Computed values

Crystal & Space group & Functional & Result \\
\hline
Mg3Si2 & P43212 & HSE06 & theoretical E_g 0.00 eV \\
Al1 Mo4 Nb2 Ti1 & R-3m & PBEsol & elastic constant C33 323.2 GPa; elastic constant C44 59.10 GPa; VRH Poisson's ratio 0.363; longitudinal acoustic velocity (polycrystalline average) 5.842 km s⁻¹; transverse wave speed c_T in a polycrystalline solid 2.706 km s⁻¹; Debye temperature (elastic) 362.2 K \\